| crystal | space group | system | theory | result |
|---|---|---|---|---|
| Ba3ScN3 | #176 | - | HSE | calculated least direct gap 0.96 eV; calculated band gap with spin-orbit coupling 0.93 eV |
| Mn3(PO4)2 | P21/c | - | r2SCAN+U | bulk modulus 90 GPa |
| Li3LaP2 | #164 | gap: G0W0, wavelength: 589, thickness: 500 | an independent-particle absorption spectrum (r2SCAN, shifted to G0W0's gap) | calculated height of the onset of absorption above the band gap 0.51 eV; refractive index at 589 nm 3.64; birefringence at 589 nm 0.126 |
| La24In7BO48(021) surface | #8 | - | r²SCAN | surface energy 0.78 J/m2 |